Compound & Space group & System & Theory & Result \\
\hline
monoclinic Pd1 Rb2 S1 Se1 & C2/m, no. 12 & C2/m order with 50% unlike pairs & HSE06 hybrid DFT & volumetric mass density 4.572 g/cc; average nearest-neighbour interatomic distance 2.825 Å; unit-cell parameter a 13.47 Å; unit-cell edge length b 10.06 Å; length of lattice vector c 8.398 Å; lattice parameter β (conventional cell) 97.62 degrees \\
Ca3WO6 & Fm-3m & - & r2SCAN meta-GGA & volumetric mass density 4.823 g/cc; average nearest-neighbour interatomic distance 2.135 Å; unit-cell parameter a 8.198 Å; average Ca-site bond length (first coordination sphere) 2.760 Å \\
Cu5SnPb & P4/mmm & - & r2SCAN meta-GGA & volumetric mass density 9.489 g/cc; average nearest-neighbour interatomic distance 2.682 Å; unit-cell parameter a 3.769 Å; length of lattice vector c 7.931 Å; mean bond length between the Pb site and its 8 nearest neighbours 2.786 Å \\
CdZn7O8 & P3m1 & - & r2SCAN meta-GGA & volumetric mass density 5.848 g/cc; average nearest-neighbour interatomic distance 1.986 Å; unit-cell parameter a 6.583 Å; length of lattice vector c 5.282 Å; mean bond length between the Cd site and its 4 nearest neighbours 2.175 Å \\